Calculated properties

[PBEsol] Zr₄Hf₂CB₅ in P3m1, #156, under uniaxial strain of -2% in the [0001] direction: density of states within about 0.4 eV of the Fermi energy = 0.504 states/eV per atom, strain energy E_s = 3.365 meV atom⁻¹, uniaxial tensile stress (negative in compression) = -3.614 GPa
[PBEsol] MnCdPI in Cm, #8, (001) in-plane biaxial strain of -2%: density of states within about 0.4 eV of the Fermi energy = 0.376 states/eV per atom, highest spin moment of any atom = 3.248 Bohr magnetons, average in-plane stress (tensile positive) = -1.185 GPa
[r2SCAN] Sn₃Cu₁₂Sb in Pmm2, #25, (001) in-plane biaxial strain of +1.5%: density of states within about 0.4 eV of the Fermi energy = 0.228 states/eV per atom, average in-plane stress (tensile positive) = 1.236 GPa
[PBE+D3(BJ)] MoReS3Se in P3m1: density of states within about 0.4 eV of the Fermi energy = 0.442 states/eV per atom, near-E_F spin polarization = 10.75 %, highest spin moment of any atom = 0.349 Bohr magnetons
[LDA] Al₈MoTi₃ in Amm2, #38, under uniaxial strain of +0.75% in the [100] direction: density of states within about 0.4 eV of the Fermi energy = 0.574 states/eV per atom
[optB88-vdW] Mo₂Nb₂Ge₃Si₅ in Amm2, #38: density of states within about 0.4 eV of the Fermi energy = 0.318 states/eV per atom
[PBEsol+D3] Ga₈N₅P₃ in P3m1, #156: density of states within about 0.4 eV of the Fermi energy = 0.256 states/eV per atom
[PW91] Fe₃Pd in C2/m, #12 (remark: not the ground state): density of states within about 0.4 eV of the Fermi energy = 1.458 states/eV per atom, highest spin moment of any atom = 2.307 Bohr magnetons